First-principles data

Compound & Space group & Method & ΔE (zinc blende − this structure) [meV/atom] \\
\hline
rock-salt AgBr & Fm-3m & r2SCAN & 32 \\